First-principles data

| Compound | Space group | Case | Method | Remark | Surface energy [J/m^2] |
|---|---|---|---|---|---|
| In5GaP6 | C2 | (100) surface, 12.3 Å film | SevenNet-0 (machine-learned potential) | - | 0.54 |
| TaPdZn2 | P4/mmm | (110) surface, slab thickness = 10.1 Å | optB86b-vdW | doubtful: it includes the strain energy of another functional's geometry | 1.97 |
| Cs2SnBrI3 | Immm | (100) surface, slab thickness = 8.6 Å | DFT (r2SCAN) | doubtful: the k-mesh, or the interpolation on it, may be too coarse | 0.11 |
| Y2PdSe | R-3m | (11-20) surface, 5.9 Å film | DFT (r2SCAN) | - | 1.10 |
| MgSc2B6 | P6/mmm | (10-10) surface, slab thickness = 18.6 Å | hybrid DFT (HSE06) | doubtful: it includes the strain energy of another functional's geometry | 3.12 |
| Ra2Sn | Fm-3m | (111) surface, slab thickness = 4.9 Å | DFT (r2SCAN) | - | 0.29 |
| Sr3RuC4 | C2/m | (010) surface, slab thickness = 7.5 Å | DFT-PBEsol | - | 1.07 |
| Y3C | R-3m | (11-20) surface, slab thickness = 3.5 Å | r2SCAN+SOC | - | 1.06 |